{"formula": "UO₂F₂", "sg": "R3̄m", "case": "sheet, 3 layers thick", "xc": "HISS+SOC", "E_vac − E_CBM [eV]": 5.0}